formula  space group  theory  near-Fermi-level density of states (DOS, window half-width ≈ 0.2 eV) [states/eV per atom]  mean carrier speed at the Fermi energy [10⁵ m/s]
InGaNAs  Pmm2  LDA  0.247  5.218